Relaxed structures from a DFT study of the recoil ejection of AlBr from the surface of initially bare Al(111), then modified (added Br: 1.2 per nm²)

They can include metastable forms, forms that only their symmetry keeps from distorting, and reference structures, such as a clean host or a free molecule. Many lattices were held, and may come from another functional. Learned potentials proposed many of the starting structures, and made any amorphous part.

A slab (60 Al and 1 Br atoms), relaxed in r2SCAN with the first 24 atoms held:
61
Lattice="9.7696 0 0 -4.8848 8.4608 0 0 0 25.9" pbc="T T F"
Al 3.256 0 2
Al 8.141 0 2
Al 0.814 1.41 2
Al 5.699 1.41 2
Al -1.628 2.82 2
Al 3.256 2.82 2
Al 0.814 4.23 2
Al 5.699 4.23 2
Al -1.628 5.641 2
Al 3.256 5.641 2
Al -4.071 7.051 2
Al 0.814 7.051 2
Al 1.628 0 4.303
Al 6.513 0 4.303
Al -0.814 1.41 4.303
Al 4.071 1.41 4.303
Al 1.628 2.82 4.303
Al 6.513 2.82 4.303
Al -0.814 4.23 4.303
Al 4.071 4.23 4.303
Al -3.256 5.641 4.303
Al 1.628 5.641 4.303
Al -0.814 7.051 4.303
Al 4.071 7.051 4.303
Al 2.438 1.407 6.671
Al 7.33 1.4 6.676
Al 0 2.815 6.671
Al 4.88 2.811 6.664
Al 2.439 4.225 6.679
Al 7.323 4.224 6.664
Al -0.006 5.631 6.664
Al 4.878 5.633 6.664
Al -2.453 7.048 6.676
Al 2.439 7.042 6.664
Al -0.004 8.454 6.664
Al 4.88 8.453 6.672
Al 0.811 1.405 9.025
Al 5.695 1.392 9.01
Al 3.253 2.816 9.026
Al 8.137 2.807 9.019
Al 0.812 4.226 9.026
Al 5.691 4.212 9.009
Al -1.643 5.628 9.011
Al 0.8 7.034 9.008
Al -1.639 8.451 9.019
Al 3.261 5.649 9.052
Al 5.668 7.044 9.058
Al 3.266 8.431 9.058
Al 6.519 5.624 11.345
Al 1.608 8.459 11.343
Al 1.637 0.011 11.372
Al -0.811 1.425 11.372
Al 4.071 1.409 11.376
Al 1.627 2.82 11.384
Al 6.512 2.814 11.363
Al -0.817 4.231 11.378
Al 4.073 4.218 11.368
Al 1.614 5.637 11.367
Al -0.822 7.047 11.364
Al 4.072 7.053 11.714
Br 4.069 7.08 14.083
